CuCdAlTe₃ [Cm, no. 8]
functional: r2SCAN50
calculated band gap Eg: 3.9 eV

NbGe2 [Pnma]
functional: r2SCAN
mean atomic volume: 17 A^3/atom

Ti₄Co₃IrBi₄ [P-43m, no. 215]
functional: evGW0@r2SCAN
calculated band gap Eg: 1.1 eV

Ta2Pd2AlIn [P-4m2]
functional: RPA@r2SCAN
formation enthalpy: -0.2 eV/atom

Mg₃Pb₄S₃Se₄ [R3m, no. 160], strained +1.12% in shear between [11-20] and [0001]
functional: PBEsol
remark: doubtful: the gap is so narrow that the bands may be inverted
effective mass of electrons: 0.28 m_e

hafnium molybdate (HfMo₂O₈) [P-3m1, no. 164]
functional: HSE06+D3
a-axis lattice constant: 5.826 Å
density ρ: 4.600 g/cm3
avg. NN distance rNN: 1.769 Å

ScNb2O6 [P21], +1% uniaxial strain along [100]
functional: r2SCAN
electronic density of states near the Fermi level (within about 0.4 eV): 0.379 states/eV per atom
E(ε) − E(0): 0.509 meV atom⁻¹
σ_uniaxial (tensile > 0): 1.590 GPa

Ir₂Bi₅O₁₂ [C2/m, no. 12]
functional: PBEsol
formation enthalpy: -1.1 eV/atom